First-principles data

Calculations on tetragonal BaAg2Zn4 [I4/mmm] with r2SCAN yield a states at the Fermi level per eV per atom of its element (Ba 5d) of 0.60, a states at the Fermi level per eV per atom of its element (Ag 4d) of 0.033 and a states at the Fermi level per eV per atom of its element (Zn 3d) of 0.004.
Calculations on tetragonal Zr3CuZn2 [P4/mmm] with r2SCAN yield a states at the Fermi level per eV per atom of its element (Zr 4d) of 1.32, a states at the Fermi level per eV per atom of its element (Cu 3d) of 0.32 and a states at the Fermi level per eV per atom of its element (Zn 3d) of 0.010.